Simulation summary

## Pd2Ni2AgIn5 [P3m1, #156], neutral indium vacancy (V_In) (site 5 of 5), supercell of 30 atoms
HISS results
density of states within about 0.4 eV of the Fermi level: 0.347 states/eV per atom

## Y4Pt6ZnPdCd4 [Cm, #8]
vdW-DF2 results
density of states within about 0.4 eV of the Fermi level: 0.425 states/eV per atom

## ScHf3Al8 [Cm, #8], gallium atom occupying an aluminum lattice site (Ga_Al) (site 2 of 4), substitution level 1/24
optB88-vdW results
density of states within about 0.4 eV of the Fermi level: 0.364 states/eV per atom

## Hf2TiNi2 [C2/m, #12], palladium atom occupying a nickel lattice site (Pd_Ni), substitution level 1/14
hybrid DFT (HSE06) results
remark: doubtful: the cells may differ in a second way, such as a distortion that only some of them made, so their differences needn't come from the stated change
density of states within about 0.4 eV of the Fermi level: 0.745 states/eV per atom

## AgS2 [Pa-3], neutral Ag-on-S antisite, 24-atom cell
DFT-PBEsol results
density of states within about 0.4 eV of the Fermi level: 0.442 states/eV per atom

## BaBi3 [Pm-3m], Sb substituting for Bi, 1 in 24
OFR2 results
remark: doubtful
density of states within about 0.4 eV of the Fermi level: 0.581 states/eV per atom

## Ca2Cu3InGa4 [P-4m2]
DFT-PBEsol results
density of states within about 0.4 eV of the Fermi level: 0.387 states/eV per atom

## Sc5Fe2Cu [Fmmm, #69]
TM results
density of states within about 0.4 eV of the Fermi level: 1.151 states/eV per atom